Within PET-OMAD-S (machine-learned potential), trigonal SrBa2Si6 [No. 164] (ε_biax = -0.75% in the (10-10) plane) is found to have an energy relative to the unstrained cell of 0.628 meV/atom and a mean in-plane stress, positive in tension of -0.564 GPa.

Within TPSS, orthorhombic AlCuAgPt [No. 47] (+1% uniaxial deformation along [010], cell otherwise fixed) is found to have a calculated band gap of 0.00 eV.

SnGePb6 [P-42m] (-0.75% biaxial strain in the (001) plane) was studied in PBE, where its density of states within about 0.2 eV of the Fermi level equals 0.279 states/eV per atom, its energy relative to the unstrained cell equals 0.389 meV/atom and its mean in-plane stress, positive in tension equals -0.231 GPa.

orthorhombic ordered In0.5Al0.5P0.5As0.5 [No. 25] (-2% uniaxial strain parallel to [100]) was studied in HSE06, where its calculated band gap equals 1.65 eV.

Ni2In-type SnMg2 was studied in PBEsol, where its formation energy equals -0.16 eV per atom. Measurements on SnMg2 (antifluorite, Fm-3m) find a formation enthalpy of -76.57 kJ/mol (300 K).

rhombohedral ordered HgTe0.5S0.5 [No. 166] was studied in PBEsol, where its density of states within about 0.2 eV of the Fermi level equals 0.513 states/eV per atom and its mean Fermi velocity equals 5.947 10⁵ m/s.

hexagonal InS [No. 194] (P63/mmc starting geometry) was studied in PBE (remark: doubtful: it includes the strain energy of another functional's geometry), where its formation energy equals -0.51 eV per atom. Experimentally, InS (Pnnm) has a formation enthalpy of -33.6 kcal/mol (298 K, combustion calorimetry).

tetragonal SnPb4Se5 [No. 139] (ε_biax = +1.6% in the (001) plane) was studied in SevenNet-0 (machine-learned potential), where its energy relative to the unstrained cell equals 4.762 meV/atom and its mean in-plane stress, positive in tension equals 1.530 GPa.

cubic Au4NF [No. 215] was studied in r2SCAN, where its volume equals 18.7 Å³ per atom.

wurtzite InAs was studied in PBEsol, where its bulk modulus equals 56 GPa. Measurements on InAs (zincblende, F-43m) find a bulk modulus of 60 GPa.

AuTlGe [P63mc] was studied in PBEsol, where its volume equals 21.9 Å³ per atom.

NaCl-type YbTe was studied in PBE (remark: doubtful; without LO-TO splitting), where its highest zone-center phonon equals 102 cm⁻¹. As measured, it has a zone-centre TO phonon of 98 cm⁻¹ (IR).